Simulation summary

formula & space group & theory & calculated spin-orbit-corrected direct band-gap energy [eV] \\
\hline
orthorhombic Cs$_3$OsH$_7$ & Fmm2, #42 & r²SCAN & 2.40 \\
monoclinic RaSrLuBiO$_6$ & Pc, #7 & r²SCAN & 2.28 \\